{"compound": "MgRh₂TiO₆", "space_group": "R3", "method": "r²SCAN+U, Reuss's bound at 300 K", "Reuss bulk modulus at 300 K by r2SCAN+U [GPa]": 210.4}
{"compound": "LiCuO2", "space_group": "I41/amd", "method": "r²SCAN+U+rVV10, Reuss's bound at 300 K", "Reuss bulk modulus at 300 K by r2SCAN+U [GPa]": 129.0}
{"compound": "Y2Mo2O7", "space_group": "I41/a", "method": "r²SCAN+U, Reuss's bound at 300 K", "Reuss bulk modulus at 300 K by r2SCAN+U [GPa]": 186.8}
{"compound": "BaMn2O3", "space_group": "Immm", "method": "r²SCAN+U, Reuss's bound at 300 K", "Reuss bulk modulus at 300 K by r2SCAN+U [GPa]": 105.4}
{"compound": "double perovskite La₂MnTiO₆", "method": "r²SCAN+U, Reuss's bound at 300 K", "Reuss bulk modulus at 300 K by r2SCAN+U [GPa]": 152.3}